Calculated properties

Calculations on As4BeCdPb2 in I-4 (-3.6% uniaxial strain along [110]) with r2SCAN meta-GGA yield a cell length c of 12.29 Å, a mass density of 6.654 g/cm^3, a ⟨dNN⟩ of 2.420 Å, a minimum distance from Cd to its nearest neighbors of 2.621 Å, a longest center-to-vertex distance in the Cd coordination polyhedron of 2.625 Å and a ⟨ε⊥⟩ of 0.957 %.
With SevenNet-l3i5 (machine-learned potential), we obtain for CoFe6Mn in P4/mmm (-1.5% uniaxial strain along [001]) a strain energy of 0.358 meV atom⁻¹ and a uniaxial tensile stress (negative in compression) of -0.699 GPa.
With DFT-LDA, we obtain for C5RuSe5 in C2/c an electron band mass of 3.31 m₀.
With DFT-LDA, we obtain for C16H15 in P-1 (remark: doubtful: it includes the strain energy of another functional's geometry) a formation energy per atom of -0.1 eV per atom.
Calculations on BiF5N2 in Immm (+1.5% biaxial strain in the (100) plane) with r²SCAN+D3(BJ) yield an atomic volume of 17 Å3/atom.
Calculations on B4Ni in R-3m (-1.6% biaxial strain in the (0001) plane) with DFT-LDA yield an atomic volume of 7 Å3/atom.
Calculations on CdCo3V4O12 in Im-3 with HSE06 hybrid DFT (remark: doubtful: the run may have ended in a false, metastable or unconverged electronic or spin state) yield a magnetization M of 0.3 μB/atom.
Calculations on AgAl5Ti4 in P4/mmm (+0.8% uniaxial strain along [001]) with DFT (PBEsol) yield a reflectance at 589 nm of 52.63 %, a RI at 589 nm of 3.311, an imaginary part of the refractive index at 589 nm of 3.062, a RI at 193 nm of 1.289 and an imaginary part of the refractive index at 193 nm of 2.622.
With BEEF-vdW, we obtain for CoCu4Nb in F-43m (-3% biaxial strain in the (001) plane) (remark: doubtful: the average over energy may be far from the value at the Fermi level itself, and can even change the other way) a N(E) within ~0.2 eV of EF of 0.392 states/eV per atom.
With PBEsol+D3(BJ)-ATM, we obtain for Sc3Au2Al4 in C2/m an atomic volume of 17 Å3/atom.
With DFT (PBEsol), we obtain for Al4CoCu3Ta4 in Amm2 (at 15 GPa) an atomic volume of 13 Å3/atom.
With DFT (PBEsol), we obtain for Al3CuNiPdZr3 in P-6 a lowest optical-branch frequency at the BZ center (negative for an imaginary mode) of 128.9 1/cm.